{"formula": "Y3PS2", "sg": "Immm", "xc": "HSE06", "calculated band-gap energy [eV]": 0.00}